DFT-r2SCAN run on cubic Ti₃AuN (Pm-3m), neutral Au vacancy (V(Au)), 35-site supercell finished: mean outward relaxation of the nearest neighbours around the defect = 0.029 angstrom, maximum host-atom displacement = 0.052 angstrom
DFT-r2SCAN run on orthorhombic Ti₂Ir₃Pt₃ (Pmmm), neutral Ti vacancy (V(Ti)), 32-site supercell finished: mean outward relaxation of the nearest neighbours around the defect = -0.013 angstrom, maximum host-atom displacement = 0.051 angstrom
DFT-r2SCAN run on Ru4Rh3 (P63/m), neutral Rh-on-Ru antisite (next to 5 Rh and 7 Ru), 28-atom cell finished: mean outward relaxation of the nearest neighbours around the defect = 0.013 angstrom, maximum host-atom displacement = 0.019 angstrom
DFT-r2SCAN run on TiW (Pmmn), neutral Ti vacancy (next to 6 Ti and 8 W), 32-atom cell finished: mean outward relaxation of the nearest neighbours around the defect = -0.049 angstrom, maximum host-atom displacement = 0.154 angstrom
DFT-HSE06 run on triclinic PbFe₂P₄O₁₄ (P-1), neutral Pb-on-Fe antisite (Pb(Fe)) (site 2 of 2), 42-site supercell (remark: not the ground state) finished: mean outward relaxation of the nearest neighbours around the defect = 0.260 angstrom, maximum host-atom displacement = 0.309 angstrom
DFT-r2SCAN run on orthorhombic In₅GaP₄Sb₂ (C222), neutral In-on-P antisite (In(P)), 24-site supercell finished: mean outward relaxation of the nearest neighbours around the defect = 0.166 angstrom, maximum host-atom displacement = 0.237 angstrom
DFT-r2SCAN run on monoclinic ordered In₀.₇₅Ga₀.₂₅Te₀.₂₅S₀.₇₅ (Pm), neutral In-on-Ga antisite (In(Ga)), 32-site supercell finished: mean outward relaxation of the nearest neighbours around the defect = 0.159 angstrom, maximum host-atom displacement = 0.201 angstrom
DFT-r2SCAN run on hexagonal Ba₃Sb₂P (P-62m), neutral P vacancy (V(P)), 36-site supercell finished: mean outward relaxation of the nearest neighbours around the defect = 0.040 angstrom, maximum host-atom displacement = 0.248 angstrom
DFT-r2SCAN run on Hf2GaC (R3m), neutral Ga-on-C antisite, 28-atom cell finished: mean outward relaxation of the nearest neighbours around the defect = 0.235 angstrom, maximum host-atom displacement = 0.360 angstrom
DFT-r2SCAN run on orthorhombic Ti₂CoNiSi₂ (Pmc2₁), neutral Co-on-Ni antisite (Co(Ni)), 24-site supercell finished: mean outward relaxation of the nearest neighbours around the defect = -0.011 angstrom, maximum host-atom displacement = 0.040 angstrom
DFT-r2SCAN run on tetragonal IrIn₅ (I4/mcm), neutral Ir vacancy (V(Ir)), 24-site supercell finished: mean outward relaxation of the nearest neighbours around the defect = -0.001 angstrom, maximum host-atom displacement = 0.144 angstrom
DFT-r2SCAN run on monoclinic Y₆As₃TeS₂ (C2/m), neutral Y vacancy (V(Y)) (next to 3 As, 1 S and 2 Te), 36-site supercell finished: mean outward relaxation of the nearest neighbours around the defect = -0.027 angstrom, maximum host-atom displacement = 0.142 angstrom
DFT-r2SCAN run on rhombohedral Zr₂TiMoC₄ (R3m), neutral Zr vacancy (V(Zr)) (site 2 of 2), 32-site supercell finished: mean outward relaxation of the nearest neighbours around the defect = 0.038 angstrom, maximum host-atom displacement = 0.147 angstrom
DFT-r2SCAN run on NiCu (P63/mmc), neutral Ni vacancy, 36-atom cell finished: mean outward relaxation of the nearest neighbours around the defect = -0.012 angstrom, maximum host-atom displacement = 0.034 angstrom
DFT-r2SCAN run on tetragonal Rb₂CaMgBi₂ (P-4m2), neutral Ca-on-Rb antisite (Ca(Rb)), 24-site supercell finished: mean outward relaxation of the nearest neighbours around the defect = -0.042 angstrom, maximum host-atom displacement = 0.148 angstrom
DFT-r2SCAN run on orthorhombic LuScHfO₅ (Cmc2₁), neutral O vacancy (V(O)) (site 1 of 5), 32-site supercell finished: mean outward relaxation of the nearest neighbours around the defect = -0.006 angstrom, maximum host-atom displacement = 0.089 angstrom
DFT-r2SCAN run on Li2HfTeO6 (R3), neutral O vacancy (4-fold site), 70-atom cell finished: mean outward relaxation of the nearest neighbours around the defect = 0.138 angstrom, maximum host-atom displacement = 0.337 angstrom
DFT-r2SCAN run on monoclinic Mn₂Fe₅Ni₃ (P2/m), neutral Ni vacancy (V(Ni)) (next to 8 Fe and 4 Ni), 40-site supercell finished: mean outward relaxation of the nearest neighbours around the defect = -0.012 angstrom, maximum host-atom displacement = 0.154 angstrom
DFT-r2SCAN run on tetragonal Ag₃Cu (P4/mmm), neutral Ag vacancy (V(Ag)) (site 1 of 4), 32-site supercell finished: mean outward relaxation of the nearest neighbours around the defect = -0.108 angstrom, maximum host-atom displacement = 0.162 angstrom
DFT-PBEsol run on Ca2YAgSe4 (P2/m), neutral Ca vacancy (site 2 of 2), 32-atom cell finished: mean outward relaxation of the nearest neighbours around the defect = 0.078 angstrom, maximum host-atom displacement = 0.654 angstrom
DFT-r2SCAN run on rhombohedral Mg₂Zn₃Al (R-3m), neutral Al-on-Zn antisite (Al(Zn)), 24-site supercell finished: mean outward relaxation of the nearest neighbours around the defect = 0.022 angstrom, maximum host-atom displacement = 0.035 angstrom
rVV10 run on Zr2Pd3Te10 (P-1), neutral Pd vacancy (site 1 of 2), 30-atom cell finished: mean outward relaxation of the nearest neighbours around the defect = -0.150 angstrom, maximum host-atom displacement = 1.059 angstrom
DFT-PBEsol run on KTlTe5 (Cm), neutral K vacancy, 28-atom cell finished: mean outward relaxation of the nearest neighbours around the defect = -0.057 angstrom, maximum host-atom displacement = 0.144 angstrom
DFT-r2SCAN run on monoclinic ordered Rb₀.₂Na₀.₈I (C2/m), neutral I-on-Na antisite (I(Na)) (site 1 of 2), 30-site supercell finished: mean outward relaxation of the nearest neighbours around the defect = 0.232 angstrom, maximum host-atom displacement = 0.573 angstrom